DFT results

With HSEsol, we obtain for a sheet of Sn4Pb3GeSe8 (remark: doubtful: it includes the strain energy of another functional's geometry) a mixing energy relative to isostructural SnGeSe<sub>2</sub> and SnPbSe<sub>2</sub> sheets of -0.284 meV atom⁻¹.